Simulation summary

MACE-MPA-0 (machine-learned potential) run on InFeHf2 [No. 123] finished: compression modulus = 112 GPa